Simulation summary

β-Ag2CdI4 (I-4) / DFT (r2SCAN) / volume 38.2 Å3/atom